Compound; Space group; Method; Result
Ca3SnZn2; Cmmm, No. 65; r2SCAN meta-GGA; "11 component of the elastic stiffness tensor in Voigt notation 76.6 GPa; 12 component of the elastic stiffness tensor in Voigt notation 4.6 GPa; 13 component of the elastic stiffness tensor in Voigt notation 35.3 GPa; 22 component of the elastic stiffness tensor in Voigt notation 74.9 GPa; 23 component of the elastic stiffness tensor in Voigt notation 31.6 GPa; 33 component of the elastic stiffness tensor in Voigt notation 47.4 GPa"
BaAl4Te7; Pc; r²SCAN+rVV10; "11 component of the elastic stiffness tensor in Voigt notation 57.8 GPa; 12 component of the elastic stiffness tensor in Voigt notation 18.0 GPa; 13 component of the elastic stiffness tensor in Voigt notation 15.8 GPa; 22 component of the elastic stiffness tensor in Voigt notation 46.9 GPa; 23 component of the elastic stiffness tensor in Voigt notation 16.1 GPa; 33 component of the elastic stiffness tensor in Voigt notation 44.7 GPa"
Ca9Ge3N2; P-3m1; r2SCAN meta-GGA; "11 component of the elastic stiffness tensor in Voigt notation 94.2 GPa; 12 component of the elastic stiffness tensor in Voigt notation 26.3 GPa; 13 component of the elastic stiffness tensor in Voigt notation 18.5 GPa; 33 component of the elastic stiffness tensor in Voigt notation 100 GPa; 44 component of the elastic stiffness tensor in Voigt notation 26.5 GPa; 14 component of the elastic stiffness tensor in Voigt notation -8.8 GPa"
C12H24Cl2CuN4O18Sr2; P-1, No. 2; r²SCAN+rVV10; "45 component of the elastic stiffness tensor in Voigt notation 2.1 GPa; 46 component of the elastic stiffness tensor in Voigt notation -2.9 GPa; 56 component of the elastic stiffness tensor in Voigt notation -0.5 GPa"
PtTaV2; Ama2, No. 40; r2SCAN meta-GGA; "11 component of the elastic stiffness tensor in Voigt notation 426 GPa; 12 component of the elastic stiffness tensor in Voigt notation 114 GPa; 13 component of the elastic stiffness tensor in Voigt notation 111 GPa; 22 component of the elastic stiffness tensor in Voigt notation 356 GPa; 23 component of the elastic stiffness tensor in Voigt notation 184 GPa; 33 component of the elastic stiffness tensor in Voigt notation 366 GPa"
C8H12Br4; P21/c, No. 14; r²SCAN+rVV10; 46 component of the elastic stiffness tensor in Voigt notation -1.6 GPa
Rb2W2O7; P21/c; r2SCAN meta-GGA; "44 component of the elastic stiffness tensor in Voigt notation 24.7 GPa; 55 component of the elastic stiffness tensor in Voigt notation 59.0 GPa; 66 component of the elastic stiffness tensor in Voigt notation 24.4 GPa; 15 component of the elastic stiffness tensor in Voigt notation 4.8 GPa; 25 component of the elastic stiffness tensor in Voigt notation -2.5 GPa; 35 component of the elastic stiffness tensor in Voigt notation 0.1 GPa"
AgBaSr; C2/m, No. 12; r2SCAN meta-GGA; "44 component of the elastic stiffness tensor in Voigt notation 10.1 GPa; 55 component of the elastic stiffness tensor in Voigt notation 8.2 GPa; 66 component of the elastic stiffness tensor in Voigt notation 8.5 GPa; 15 component of the elastic stiffness tensor in Voigt notation -0.5 GPa; 25 component of the elastic stiffness tensor in Voigt notation 1.2 GPa; 35 component of the elastic stiffness tensor in Voigt notation 4.3 GPa"
KO6SV; P212121, No. 19; r2SCAN meta-GGA; "11 component of the elastic stiffness tensor in Voigt notation 54.2 GPa; 12 component of the elastic stiffness tensor in Voigt notation 12.9 GPa; 13 component of the elastic stiffness tensor in Voigt notation 27.7 GPa; 22 component of the elastic stiffness tensor in Voigt notation 36.0 GPa; 23 component of the elastic stiffness tensor in Voigt notation 25.6 GPa; 33 component of the elastic stiffness tensor in Voigt notation 57.9 GPa"
C14H10Br2Cu2N4; C2/c, No. 15; r²SCAN+rVV10; 46 component of the elastic stiffness tensor in Voigt notation 1.5 GPa
La2O5Pt2; P42/m, No. 84; r2SCAN meta-GGA; "11 component of the elastic stiffness tensor in Voigt notation 216 GPa; 12 component of the elastic stiffness tensor in Voigt notation 101 GPa; 13 component of the elastic stiffness tensor in Voigt notation 109 GPa; 33 component of the elastic stiffness tensor in Voigt notation 280 GPa; 44 component of the elastic stiffness tensor in Voigt notation 54.9 GPa; 66 component of the elastic stiffness tensor in Voigt notation 57.5 GPa"
CoLa2O10Ti3; I-4m2, No. 119; r²SCAN+U; "11 component of the elastic stiffness tensor in Voigt notation 335 GPa; 12 component of the elastic stiffness tensor in Voigt notation 89.7 GPa; 13 component of the elastic stiffness tensor in Voigt notation 112 GPa; 33 component of the elastic stiffness tensor in Voigt notation 160 GPa; 44 component of the elastic stiffness tensor in Voigt notation 64.3 GPa; 66 component of the elastic stiffness tensor in Voigt notation 99.0 GPa"
O8P2SnTi; P21/m, No. 11; r²SCAN+rVV10; "11 component of the elastic stiffness tensor in Voigt notation 94.9 GPa; 12 component of the elastic stiffness tensor in Voigt notation 13.4 GPa; 13 component of the elastic stiffness tensor in Voigt notation 39.7 GPa; 22 component of the elastic stiffness tensor in Voigt notation 165 GPa; 23 component of the elastic stiffness tensor in Voigt notation 72.8 GPa; 33 component of the elastic stiffness tensor in Voigt notation 75.7 GPa"
La5Mg4Ga; P4/mmm; r2SCAN meta-GGA; "11 component of the elastic stiffness tensor in Voigt notation 49.0 GPa; 12 component of the elastic stiffness tensor in Voigt notation 33.3 GPa; 13 component of the elastic stiffness tensor in Voigt notation 29.9 GPa; 33 component of the elastic stiffness tensor in Voigt notation 46.6 GPa; 44 component of the elastic stiffness tensor in Voigt notation 35.3 GPa; 66 component of the elastic stiffness tensor in Voigt notation 35.5 GPa"
Ba2ZnWO6; Fm-3m; r2SCAN meta-GGA; "11 component of the elastic stiffness tensor in Voigt notation 190 GPa; 12 component of the elastic stiffness tensor in Voigt notation 119 GPa; 44 component of the elastic stiffness tensor in Voigt notation 90.3 GPa"
Ga2AlCrS6; C2/c; r2SCAN meta-GGA; "44 component of the elastic stiffness tensor in Voigt notation 58.6 GPa; 55 component of the elastic stiffness tensor in Voigt notation 49.2 GPa; 66 component of the elastic stiffness tensor in Voigt notation 38.1 GPa; 15 component of the elastic stiffness tensor in Voigt notation 2.5 GPa; 25 component of the elastic stiffness tensor in Voigt notation 13.2 GPa; 35 component of the elastic stiffness tensor in Voigt notation -15.2 GPa"
CaZrO3; Cmcm; r2SCAN meta-GGA; "44 component of the elastic stiffness tensor in Voigt notation 56.5 GPa; 55 component of the elastic stiffness tensor in Voigt notation 50.7 GPa; 66 component of the elastic stiffness tensor in Voigt notation 52.2 GPa"
Nb2Fe3Si; P63/mmc; r2SCAN meta-GGA; "11 component of the elastic stiffness tensor in Voigt notation 373 GPa; 12 component of the elastic stiffness tensor in Voigt notation 123 GPa; 13 component of the elastic stiffness tensor in Voigt notation 79.6 GPa; 33 component of the elastic stiffness tensor in Voigt notation 314 GPa; 44 component of the elastic stiffness tensor in Voigt notation 86.1 GPa"
CoGaY2; P21/m, No. 11; r2SCAN meta-GGA; "44 component of the elastic stiffness tensor in Voigt notation 38.6 GPa; 55 component of the elastic stiffness tensor in Voigt notation 26.4 GPa; 66 component of the elastic stiffness tensor in Voigt notation 21.9 GPa; 15 component of the elastic stiffness tensor in Voigt notation 4.7 GPa; 25 component of the elastic stiffness tensor in Voigt notation 3.3 GPa; 35 component of the elastic stiffness tensor in Voigt notation -11.9 GPa"
Be2Se3Zn; Cc, No. 9; r2SCAN meta-GGA; 46 component of the elastic stiffness tensor in Voigt notation -12.5 GPa
Ta3W; Cmmm; r2SCAN meta-GGA; "11 component of the elastic stiffness tensor in Voigt notation 316 GPa; 12 component of the elastic stiffness tensor in Voigt notation 173 GPa; 13 component of the elastic stiffness tensor in Voigt notation 195 GPa; 22 component of the elastic stiffness tensor in Voigt notation 306 GPa; 23 component of the elastic stiffness tensor in Voigt notation 176 GPa; 33 component of the elastic stiffness tensor in Voigt notation 313 GPa"
Ti4CoZn3; P4/mmm; r2SCAN meta-GGA; "11 component of the elastic stiffness tensor in Voigt notation 175 GPa; 12 component of the elastic stiffness tensor in Voigt notation 72.5 GPa; 13 component of the elastic stiffness tensor in Voigt notation 124 GPa; 33 component of the elastic stiffness tensor in Voigt notation 123 GPa; 44 component of the elastic stiffness tensor in Voigt notation 109 GPa; 66 component of the elastic stiffness tensor in Voigt notation 79.3 GPa"
MgRhPt2; Cmmm; r2SCAN meta-GGA; "11 component of the elastic stiffness tensor in Voigt notation 348 GPa; 12 component of the elastic stiffness tensor in Voigt notation 181 GPa; 13 component of the elastic stiffness tensor in Voigt notation 102 GPa; 22 component of the elastic stiffness tensor in Voigt notation 293 GPa; 23 component of the elastic stiffness tensor in Voigt notation 151 GPa; 33 component of the elastic stiffness tensor in Voigt notation 373 GPa"
monoclinic HfO2; -; r2SCAN meta-GGA; "44 component of the elastic stiffness tensor in Voigt notation 96.0 GPa; 55 component of the elastic stiffness tensor in Voigt notation 99.7 GPa; 66 component of the elastic stiffness tensor in Voigt notation 142 GPa; 15 component of the elastic stiffness tensor in Voigt notation 47.5 GPa; 25 component of the elastic stiffness tensor in Voigt notation -9.6 GPa; 35 component of the elastic stiffness tensor in Voigt notation 7.3 GPa"